With DFT-r2SCAN, we obtain for cobalt at the palladium position in cubic Al2Pd (Fm-3m, no. 225) (sublattice concentration 1/8) (remark: doubtful) a substitution energy E_sub of 1.21 eV.
Calculations on a (100) slab of tetragonal Ta3Ge2 (P4/mbm, no. 127) (3.4 Å slab) with DFT-PBEsol yield a vacuum work function of 4.52 eV.
With DD-r2SCANH, we obtain for beta-TeI (C2/m) a calculated widest band gap in the vicinity of the Fermi level of 1.335 eV and a calculated HOMO-LUMO gap of 1.335 eV. As measured, it has a band gap of 0.78 eV (β, single crystal, thermal gap from conductivity, electrical conductivity vs temperature).
With DFT (LDA), we obtain for the neutral sulfur self-interstitial in monoclinic Sc6S5 (C2/m, no. 12) (33-atom simulation cell, S-rich chemical potentials) (remark: doubtful: it includes the strain energy of another functional's geometry) a defect formation enthalpy ΔHf of -4.40 eV.